Computed values

Q: What does r2SCAN give for orthorhombic AgGa2Mg4 (Cmmm)?
A: The absorptive part of the interband relative permittivity at 3 eV is 10 and the absorptive part of the interband relative permittivity at 5 eV is 2.3.